RPBE//r2SCAN+rVV10 gives the etch step (*O)3Si(OH) + HF(g) → (*O)2SiF(OH) + *OH (HF breaking the Si-O back bond) on amorphous SiO2 with 1.4 free OH per nm² (at the Si that starts bonded to O at 1.62, O at 1.64, O at 1.64 and O at 1.66 Å, whose 1.64 Å bond breaks, 1.45 nm² cell) (remark: r2SCAN+rVV10 missed its lab check on barriers; a lower adsorbed state, with the proton already passed, may exist; one patch of a glass that a learned potential made; one site of one small amorphous model; the surface is metastable, as it has a lower form) an intrinsic activation barrier (referenced to the adsorbed reactants) of 1.28 eV.